First-principles data

Au₃Ba₂InSn₄ (space group P-4m2, no. 115) by r²SCAN -> nearest-neighbour bond length d(Au–Sn) 2.73 Å, nearest-neighbour bond length d(In–Sn) 2.90 Å, nearest-neighbour bond length d(Ba–Sn) 3.65 Å
Sc13Ni2 (space group P-1) by r²SCAN -> magnetization M 0.00 μB/atom
Al₄S₇Sn (space group Pmn2₁, no. 31), 119Sn Mössbauer effect by r²SCAN -> isomer shift at Sn nuclei (CaSnO₃ or SnO₂ standard) 3.58 mm/s, Sn quadrupole splitting 1.18 mm/s, EFG tensor eigenvalue Vzz for Sn -13.9 ×10²¹ V/m², quadrupole asymmetry parameter for tin 0.43
Ca₆K₂O₁₅Si₄ (space group P2/c, no. 13) by r²SCAN -> nearest-neighbour bond length d(Si–O) 1.59 Å, nearest-neighbour bond length d(Ca–O) 2.24 Å, nearest-neighbour bond length d(K–O) 2.71 Å
C₁₃H₁₀N₄ (space group Cc, no. 9) by r²SCAN+rVV10 -> mean atoms-in-molecules (AIM) charge on C 0.24 e, mean atoms-in-molecules (AIM) charge on H 0.08 e, mean atoms-in-molecules (AIM) charge on N -0.99 e
F₉Hg₃Rb (space group P6/mmm, no. 191) by r²SCAN -> mean atoms-in-molecules (AIM) charge on Rb 0.96 e, mean atoms-in-molecules (AIM) charge on Hg 1.56 e, mean atoms-in-molecules (AIM) charge on F -0.63 e
NPtTiZr₂ (space group P4/mmm, no. 123) by r²SCAN -> average imaginary part of the interband relative permittivity (800–2500 nm) 28
Ag₃Sn (space group Fm-3m, no. 225) by r²SCAN -> interband ε2 at 0.5 eV 27, interband ε2 at 0.75 eV 31, interband ε2 at 1 eV 14, interband ε2 at 1.25 eV 15, interband ε2 at 1.5 eV 20, interband ε2 at 2 eV 28